According to r²SCAN, hexagonal Ti3C2S (space group P63/mmc) has a states at the Fermi level per eV per atom of its element (Ti 3d) of 0.39, a states at the Fermi level per eV per atom of its element (C 2p) of 0.025 and a states at the Fermi level per eV per atom of its element (S 3p) of 0.024.
At the r²SCAN level, V2MoSn (space group P4/mmm) shows a states at the Fermi level per eV per atom of its element (V 3d) of 0.94, a states at the Fermi level per eV per atom of its element (Mo 4d) of 0.24, a states at the Fermi level per eV per atom of its element (Sn 5s) of 0.010 and a states at the Fermi level per eV per atom of its element (Sn 5p) of 0.095.
At the r²SCAN level, cubic Cu4MgSc (space group F-43m) shows a states at the Fermi level per eV per atom of its element (Sc 3d) of 0.83 and a states at the Fermi level per eV per atom of its element (Cu 3d) of 0.10.
At the r²SCAN level, LaZnSnH (space group P4/nmm) shows a states at the Fermi level per eV per atom of its element (La 5d) of 0.072, a states at the Fermi level per eV per atom of its element (La 4f) of 0.045, a states at the Fermi level per eV per atom of its element (Zn 3d) of 0.005, a states at the Fermi level per eV per atom of its element (Sn 5s) of 0.004, a states at the Fermi level per eV per atom of its element (Sn 5p) of 0.14 and a states at the Fermi level per eV per atom of its element (H 1s) of 0.010.